DFT results

With r2SCAN+rVV10, we obtain for the reaction C(CH3)3* → H* + CH2C(CH3)2(g) (β-hydride elimination; the group's β H atom goes to the In atom that bore the alkyl) at two bonded surface atoms (In-C(CH3)3 and bare Sb) on otherwise bare InSb(110) (A = 1.80 nm² per surface cell) (remark: not checked against measurements) a ΔE_rxn (separated products) of 1.30 eV.
With PBEsol, we obtain for Ga-doped polar orthorhombic Hf₀.₂₅Zr₀.₇₅O₂ (Pca2₁) with Ga on 6.25% of cation sites and charge-compensating vacancies on 1.56% of O sites (zero external stress, one Zr₂₃Hf₇Ga₂O₆₃ SQS supercell, one domain, index 1 for the long axis and 3 for the polar axis, pointing along P relative to fluorite) (remark: not checked against measurements) a d33 of -1.5 pm/V, a d31 of -2.0 pm/V, a d32 of -3.4 pm/V, a d15 of -3.6 pm/V, a d24 of 15.0 pm/V and an effective thin-film piezoelectric constant d33,f, clamped in plane, along c of -3.26 pm/V.
With rev-vdW-DF2//r2SCAN+rVV10, we obtain for the reaction 1/2 N2(g) → N(surface) on tungsten (110) surface, bare before adsorption, with 3.5 × 10¹⁴ N atoms/cm² adsorbed (surface area of 0.85 nm² per cell) (remark: r2SCAN+rVV10 missed its lab check) a mean reaction energy between zero coverage and this coverage of -2.07 eV and a ΔE_r averaged over the coverage interval starting at 1.2 nm⁻² and ending at this coverage of -2.13 eV.
Calculations on an In atom (bonded to 6 O at 2.15 to 2.38 Å) (the higher in coupling of 2 such) in amorphous In₂O₃ (pristine, quenched model 5) with r2SCAN (remark: such values missed their lab check, which had only other elements; a learned potential made the glass) yield an indium-115 quadrupolar coupling C_Q of 162 MHz and a quadrupolar asymmetry of 0.85.
Calculations on adsorbed SiI₂CH₃ on Sc–Si-terminated ScSi(010) (lattice constants ordered c < a < b) with RPBE//rev-vdW-DF2 (remark: the same calculation in rev-vdW-DF2 missed its lab check; some starts fell apart, so it may be short-lived) yield a ΔE_f [CH₄(g)/SiH₄(g)/HI(g)/H₂(g) reference] of -2.40 eV.
Calculations on the recoil ejection of Cl from the surface of aminated monoclinic HfO2(001), with 3.8 bridging NH2 and 3.8 bridging OH per nm², then modified (added HCl: 5.7 per nm²) (kick along the outward normal to the Cl atom, which has no covalent bonds to the surface and lies 0.08 Å below the highest atom, 1.06 nm² cell at 0 K, one trajectory after a recoil of 1.248 eV, the departing fragment being the kicked atoms with any ligands that hung on them, less any that have broken away) with r2SCAN molecular dynamics (remark: may be off, as the trajectory didn't conserve energy well) yield a backward pull on the departing fragment at 221.8 fs of 0.81 eV/Å.
Calculations on an O atom (bonded to 4 In; 3.23 Å from the defect) at an O vacancy (charge +2; the missing O was bonded to 2 In and 1 Zn; nearest metals Zn at 2.3 Å, In at 2.3 Å, In at 2.5 Å, Zn at 3.0 Å and Zn at 3.1 Å) in amorphous In-Zn oxide (In:Zn = 5:1) with LAK on r2SCAN geometries (remark: such values missed their lab check; a learned potential made the glass) yield a ¹⁷O quadrupolar coupling constant C_Q of -2.34 MHz.
Calculations on dissolved Ge in TaN in P-62m (rich limits set by the pure elements or spontaneous vacancies, ignoring other compounds) with RPBE on r2SCAN geometries (remark: the same calculation in r2SCAN missed its lab check; may not be converged with the cell's size; this route is in doubt) yield a Ta-rich equilibrium activation enthalpy of diffusion via V_Ta, with its most stable site as the zero of energy of 6.16 eV and an equilibrium activation energy for diffusion by the Ta vacancy mechanism, relative to its most stable site (N-rich limit) of 4.20 eV.
Calculations on SiH₂I₂ adsorption on NH₂- and H-covered Si(100)-2×1, one NH₂ and one H per dimer, all NH₂ on the same side of the row (adsorbed without dissociation, 0.85/nm²) with r2SCAN+rVV10 (remark: not checked against measurements; at best metastable, as a reacted form is lower in r2SCAN+rVV10) yield a binding energy to the surface (negative if bound) of -0.57 eV.
Calculations on a vacancy of Hf next to a vacancy of O in HfSiO4 in I41/amd (charge 0) with r2SCAN (remark: such values missed their lab check) yield a ΔE_B(Si 2p) w.r.t. perfect bulk (initial-state approx., 1 atom, 3.4 Å from defect center) of 0.54 eV, a ΔE_B(O 1s) w.r.t. perfect bulk (initial-state approx., 1 atom, 3.5 Å from defect center) of 0.61 eV and a ΔE_B(O 1s) w.r.t. perfect bulk (initial-state approx., 1 atom, 5.1 Å from defect center) of 1.13 eV.
With r2SCAN-D4/SMD//B3LYP-D4, we obtain for the aqueous cleavage of the Si-Si bond of Si(OH)3-Si(SiH3)3 (a cluster model of silicon) by OH⁻ (3 further explicit waters, etchant at 1 mol/L, associative path) (remark: this method missed its lab check; in ωB97M-V/SMD it lies below a neighboring minimum, so is no barrier from that side) a ΔG(separated reactants → TS2) for Si–Si bond cleavage at 25 °C of 3.8 kJ mol⁻¹.
Calculations on the nitrogen-vacancy pair (N_O–V_O) in cubic yttrium oxide (charge +2, spin 1/2, about C1 symmetry, nucleus: Y with 5 O at 2.22 to 2.34 Å and 1 N at 2.39 Å, 2.39 Å from the atom with the most spin) with HSE06 yield a spin-up minus spin-down electron count in the atom's Voronoi cell of -0.002 electrons, a site-projected net spin of s character (PAW sphere) of -0.001 electrons, a site-projected net spin of p character (PAW sphere) of -0.001 electrons, an integrated d spin density inside the atomic PAW sphere of -0.002 electrons and a f-orbital spin population in the atom's PAW sphere of 0.002 electrons.
With HSE06 on r2SCAN geometries, we obtain for an O atom (bonded to 3 In and 1 Zn at 2.03 to 2.22 Å) in amorphous In-Ga-Zn oxide (In:Ga:Zn = 3:1:1) (defect-free, quenched sample 8) (remark: such values missed their lab check; a learned potential made the glass) a ¹⁷O quadrupolar coupling constant C_Q of 2.38 MHz.
With LDA, we obtain for a bilayer of GaSe-type GaInS2 (S-Ga-In-S from the bottom) on GaSe in AbbA CbbC stacking (stacking listed bottom to top, anions in uppercase, layers strained to a common in-plane lattice constant) (remark: not checked against measurements) an E_VBM − E_vac (top side) of -6.147 eV and a conduction band edge with respect to the vacuum level above the slab of -4.758 eV.
With RPBE on rescaled r2SCAN geometries, we obtain for a freestanding 2.96 nm (101) film of tetragonal Pt₂Si (diplatinum silicide) in I4/mmm (27 atomic layers thick, terminated on each side by Pt 0.82 Å above the next Si plane before relaxation, current in the [1-1-1] direction at 300 K) (remark: not checked against measurements) a width-normalized ballistic conductance of 17.9 G₀/nm, a specific ballistic conductance G_b/A of 0.462 ×10¹⁵ S/m², a ballistic conductance per unit area relative to bulk of 0.590 and a (σ/τ)/(σ/τ)_bulk at equal constant τ of 0.443.
With HSE06 on r2SCAN geometries, we obtain for β-Ga₂O₃ (space group C2/m) doped with 1.6×10²¹ cm⁻³ As (4.17% substitution on the Ga sublattice) (periodic neutral impurity centers of C_1h symmetry, 6 O in the first coordination shell, pristine r2SCAN lattice vectors, non-SOC calculation) (remark: not checked against measurements; another form is close in energy, and other methods may prefer it) an energy separation of filled and empty bands in the doped crystal at the calculated k-points of 2.476 eV.